| crystal | system | theory | remark | result |
|---|---|---|---|---|
| isolated neutral V–Cu atom pair | b = 0 trajectory on the lowest electronic state found, as a function of relative translational energy | scalar-relativistic MP2 | not checked against measurements | r_min(E = 1 eV) 1.763 angstrom; r_min(E = 3 eV) 1.632 angstrom; r_min(E = 10 eV) 1.401 angstrom; r_min(E = 100 eV) 0.933 angstrom; r_min(E = 300 eV) 0.715 angstrom; r_min(E = 1000 eV) 0.518 angstrom |
| isolated neutral Cu–As atom pair | b = 0 trajectory on the lowest electronic state found, as a function of relative translational energy | scalar-relativistic ωB97M-V | not checked against measurements | r_min(E = 1 eV) 1.710 angstrom; r_min(E = 3 eV) 1.621 angstrom; r_min(E = 10 eV) 1.449 angstrom; r_min(E = 30 eV) 1.240 angstrom; r_min(E = 100 eV) 0.998 angstrom; r_min(E = 300 eV) 0.791 angstrom |
| isolated neutral Rh–Ta atom pair | b = 0 trajectory on the lowest electronic state found, as a function of relative translational energy | scalar-relativistic PBE0 | not checked against measurements; lacks spin-orbit coupling, which matters here | r_min(E = 1 eV) 1.680 angstrom; r_min(E = 3 eV) 1.634 angstrom; r_min(E = 10 eV) 1.525 angstrom; r_min(E = 30 eV) 1.369 angstrom; r_min(E = 100 eV) 1.152 angstrom |
| isolated neutral Cr–Se atom pair | b = 0 trajectory on the lowest electronic state found, as a function of relative translational energy | scalar-relativistic LDA | not checked against measurements | r_min(E = 1 eV) 1.655 angstrom; r_min(E = 3 eV) 1.593 angstrom; r_min(E = 10 eV) 1.453 angstrom; r_min(E = 30 eV) 1.263 angstrom; r_min(E = 100 eV) 1.011 angstrom; r_min(E = 300 eV) 0.783 angstrom |
| isolated neutral O–Ba atom pair | b = 0 trajectory on the lowest electronic state found, as a function of relative translational energy | scalar-relativistic LDA | not checked against measurements | r_min(E = 1 eV) 1.390 angstrom; r_min(E = 3 eV) 1.353 angstrom; r_min(E = 10 eV) 1.261 angstrom; r_min(E = 30 eV) 1.119 angstrom; r_min(E = 100 eV) 0.917 angstrom; r_min(E = 300 eV) 0.699 angstrom |
| isolated neutral Co–W atom pair | b = 0 trajectory on the lowest electronic state found, as a function of relative translational energy | scalar-relativistic Hartree-Fock | not checked against measurements | r_min(E = 300 eV) 0.848 angstrom; r_min(E = 1000 eV) 0.642 angstrom; r_min(E = 3000 eV) 0.4671 angstrom |
| isolated neutral F–Cs atom pair | b = 0 trajectory on the lowest electronic state found, as a function of relative translational energy | scalar-relativistic LDA | not checked against measurements | r_min(E = 1 eV) 1.540 angstrom; r_min(E = 3 eV) 1.483 angstrom; r_min(E = 10 eV) 1.349 angstrom; r_min(E = 30 eV) 1.168 angstrom; r_min(E = 100 eV) 0.944 angstrom; r_min(E = 300 eV) 0.724 angstrom |
| isolated neutral Li–O atom pair | b = 0 trajectory on the lowest electronic state found, as a function of relative translational energy | scalar-relativistic CCSD(T) | not checked against measurements | r_min(E = 1000 eV) 0.1555 angstrom; r_min(E = 3000 eV) 0.0748 angstrom |